r²SCAN gives BaMnNiSbAs (No. 20) a bulk modulus of 48 GPa.
SevenNet-0 (machine-learned potential) predicts that NbCr₃C₄ (No. 221) has a bulk modulus of 249 GPa.
MACE-MPA-0 (machine-learned potential) gives LaEuPd₆Au₄ (No. 71) a bulk modulus of 110 GPa.
HSE gives LiCaYF₆ (No. 143) a bulk modulus of 81 GPa.
GGA-PBEsol gives Cs2CdZnP2 (P-6m2) a bulk modulus of 35 GPa.
PET-OMAD-S (machine-learned potential) gives Lu₄Cu₄O₄SSe₃ (No. 99) (remark: doubtful: it relaxed to a cell whose proportions differ from the given one's by over 8%) a bulk modulus of 84 GPa.
GGA-PBEsol predicts that Ta₂AsP (No. 26) has a bulk modulus of 177 GPa.
vdW-DF-cx predicts that Cs₃H₂F (No. 164) has a bulk modulus of 14 GPa.
GGA-PBEsol predicts that Pt₆Ag₂B (No. 225) has a bulk modulus of 231 GPa.
GGA-PBEsol gives HfPtGa2 (Cmcm) a bulk modulus of 162 GPa.
SOGGA gives Ba₂LaAsO₆ (No. 225) a bulk modulus of 142 GPa.
MACE-MPA-0 (machine-learned potential) gives Y₂Mn₃RuSi₄ (No. 21) a bulk modulus of 114 GPa.
PET-OMat-S (machine-learned potential) gives TiTa₂V₃C₃ (No. 156) a bulk modulus of 205 GPa.
rVV10 predicts that Si3Te4 (R-3m) has a bulk modulus of 35 GPa.
HSE gives Zr₃Ni₂Ga (No. 123) a bulk modulus of 130 GPa.
GGA-PBEsol gives Au₄Co₃ (No. 139) a bulk modulus of 185 GPa.